First-principles data

When N on O's site next to N on O's site in theta-Al2O3 (space group C2/m) (charge +1, spin 1/2, on the O site with 3 Al at a mean 1.79 Å and the O site with 3 Al at a mean 1.79 Å, about C2h symmetry, nucleus: Al with 4 O at 1.75 to 1.80 Å, 4.56 Å from the atom with the most spin, mean of 4 alike) is calculated with r²SCAN on HSE06 geometries (remark: this charge is never the stable one; the isotropic part lacks core polarization), the isotropic ²⁷Al hyperfine coupling a is 1.59 MHz and the axial ²⁷Al hyperfine coupling b (A∥ = a + 2b) is 0.36 MHz.